Computed values

Q: What does PBEsol give for L10 CuNi ([100] axis strained uniaxially by +2%)?
A: The cell parameter along the c axis is 3.496 Å, the ρ_calc is 9.346 g cm⁻³, the average nearest-neighbor distance ⟨d_NN⟩ is 2.470 Å, the minimum first-shell coordination distance d_min of Cu is 2.470 Å, the longest center-to-vertex distance in the Cu coordination polyhedron is 2.515 Å and the strain averaged over the two transverse directions is -0.689 %.

Q: What does PBEsol give for rhombohedral SnSiGe2 [R3m] ((10-10)-plane biaxial strain: -0.5%)?
A: The cell parameter along the c axis is 40.30 Å, the ρ_calc is 4.929 g cm⁻³, the average nearest-neighbor distance ⟨d_NN⟩ is 2.469 Å, the minimum first-shell coordination distance d_min of Ge is 2.381 Å, the longest center-to-vertex distance in the Ge coordination polyhedron is 2.638 Å and the out-of-plane strain ε_⊥ for the (10-10) orientation is 0.314 %.

Q: What does PBEsol give for tetragonal Sr2TiSnO6 [P4/mmm] ([100] axis strained uniaxially by +1%)?
A: The cell parameter along the c axis is 3.986 Å, the ρ_calc is 5.731 g cm⁻³, the average nearest-neighbor distance ⟨d_NN⟩ is 2.130 Å, the minimum first-shell coordination distance d_min of Sr is 2.803 Å, the longest center-to-vertex distance in the Sr coordination polyhedron is 2.839 Å and the strain averaged over the two transverse directions is -0.252 %.

Q: What does r²SCAN give for GeSiO4 [I-4] (+2.4% biaxial strain in the (110) plane)?
A: The cell parameter along the c axis is 7.639 Å, the ρ_calc is 2.869 g cm⁻³, the average nearest-neighbor distance ⟨d_NN⟩ is 1.642 Å, the minimum first-shell coordination distance d_min of Si is 1.623 Å, the longest center-to-vertex distance in the Si coordination polyhedron is 1.624 Å and the out-of-plane strain ε_⊥ for the (110) orientation is -1.217 %.

Q: What does rev-vdW-DF2 give for trigonal Ge2SbGaTe5 [P3m1] ((0001)-plane biaxial strain: +0.75%) (remark: doubtful)?
A: The cell parameter along the c axis is 16.58 Å.

Task: estimate the PBEsol result for hexagonal Ba2Ag2PAs [P-6m2] (remark: doubtful).
Answer: cell parameter along the c axis 8.858 Å

Q: What does PBEsol give for tetragonal BaFCl [P4/nmm] ((100)-plane biaxial strain: -0.5%)?
A: The cell parameter along the c axis is 7.122 Å, the ρ_calc is 4.750 g cm⁻³, the average nearest-neighbor distance ⟨d_NN⟩ is 2.791 Å, the minimum first-shell coordination distance d_min of F is 2.612 Å, the longest center-to-vertex distance in the F coordination polyhedron is 2.625 Å and the out-of-plane strain ε_⊥ for the (100) orientation is 0.429 %.
Experiment gives unstrained BaFCl (tetragonal, P4/nmm) a density of 4.51 g/cm³ (291 K). Experiment gives unstrained BaFCl (E0_1 type, P4/nmm) a = 4.39, c = 7.23 Å.

Task: estimate the PBEsol result for hexagonal AgCdC12 [P6/mmm] (remark: doubtful).
Answer: cell parameter along the c axis 12.82 Å

Q: What does r²SCAN give for tetragonal Cd2ZnS3 [I-4m2] ([100] axis strained uniaxially by +3%)?
A: The cell parameter along the c axis is 16.97 Å, the ρ_calc is 4.540 g cm⁻³, the average nearest-neighbor distance ⟨d_NN⟩ is 2.455 Å, the minimum first-shell coordination distance d_min of Cd is 2.537 Å, the longest center-to-vertex distance in the Cd coordination polyhedron is 2.544 Å and the strain averaged over the two transverse directions is -1.019 %.

Q: What does PBE give for PbZrO3 [P4mm] (+0.75% biaxial strain in the (100) plane)?
A: The cell parameter along the c axis is 4.351 Å, the ρ_calc is 7.607 g cm⁻³, the average nearest-neighbor distance ⟨d_NN⟩ is 2.149 Å, the minimum first-shell coordination distance d_min of Pb is 2.569 Å, the longest center-to-vertex distance in the Pb coordination polyhedron is 2.580 Å and the out-of-plane strain ε_⊥ for the (100) orientation is -0.499 %.
Experimentally, unstrained PbZrO3 (Pbam) has a density of 8.3 g/cm³.

Q: What does PBEsol give for rhombohedral Li2NbBiO6 [R-3] ((11-20)-plane biaxial strain: -3%)?
A: The cell parameter along the c axis is 13.87 Å, the ρ_calc is 6.354 g cm⁻³, the average nearest-neighbor distance ⟨d_NN⟩ is 1.924 Å, the minimum first-shell coordination distance d_min of O is 1.896 Å, the longest center-to-vertex distance in the O coordination polyhedron is 2.098 Å and the out-of-plane strain ε_⊥ for the (11-20) orientation is 2.092 %.

Task: estimate the PBEsol result for rhombohedral Zr5Al2C3 [R-3m] ((11-20)-plane biaxial strain: +1.6%).
Answer: cell parameter along the c axis 52.26 Å, ρ_calc 5.470 g cm⁻³, average nearest-neighbor distance ⟨d_NN⟩ 2.435 Å, minimum first-shell coordination distance d_min of C 2.241 Å, longest center-to-vertex distance in the C coordination polyhedron 2.397 Å and out-of-plane strain ε_⊥ for the (11-20) orientation -0.734 %